DFT results

## Si dangling bond back-bonded to three Si atoms near the Al2O3/Si(001) interface, 0.5 Å into the Si from interface 2, the lower (001) face of Si against Al2O3, total charge +1, reaction: Si-H → bare Si + H in a nearby bond
HSE06 + transition-state theory with a kT/h prefactor results
remark: one path at one site in one model; this method missed its lab check
common logarithm of the zero-point-corrected back-reaction rate in s⁻¹ at 125 °C: 4.9
common logarithm of the zero-point-corrected back-reaction rate in s⁻¹ at 400 °C: 8.4

## gallium zinc oxide (amorphous, 1 Ga per 1 Zn), O atom (bonded to 1 Ga and 2 Zn; to 1 Ga and 3 Zn without the defect; 2.10 Å from the defect) at interstitial H (charge +1; as a hydroxyl; nearest metals Ga at 2.4 Å, Zn at 2.6 Å, Zn at 2.9 Å, Ga at 3.2 Å and Zn at 3.2 Å)
LAK on r2SCAN geometries results
remark: such values missed their lab check; a learned potential made the glass; includes a lasting rearrangement of the glass
¹⁷O quadrupole coupling constant (C_Q): -3.62 MHz